Compound; Space group; Case; Theory; Depth of empty surface states below the conduction band minimum [eV]; Mean tensile surface stress (τ11 + τ22)/2 [N/m]
gadolinium zirconium oxide (Gd2ZrO5); Cmcm; (001) surface plane, top layer Gd, then O; DFT (r2SCAN); 1.13; 1.0
CuNbO3F; P-1; (001) surface plane, top layer O, then F; DFT (r2SCAN); 0.76; 1.0
MoO(SO4); P-1; (01-1) surface plane, top layer S, then O; r2SCAN+U; 0.55; 1.5
Ba2BiTaO6; C2/m; (001) surface, ending in half a plane of Bi over O; DFT (r2SCAN); 0.56; 0.9
CuAs2O6; C2/c; (100) surface plane, top layer a half-occupied layer of Cu, then O; DFT (r2SCAN); 0.39; -0.8
w-boron arsenide; -; (11-20) surface plane, top layer BAs, then BAs; DFT (r2SCAN); 0.79; -0.3
CaSc2O4 (calcium scandate); Pnma; (100) surface plane, top layer Ca, then O; DFT (r2SCAN); 0.48; -0.9
calcium gallium arsenide (CaGa2As2); P63/mmc; (0001) surface plane, top layer Ga, then As; DFT (r2SCAN); 0.46; -0.8